FePdSi₄ in R-3m, (11-20)-oriented surface, slab thickness = 7.5 Å | r2SCAN+rVV10 | work function φ 4.88 eV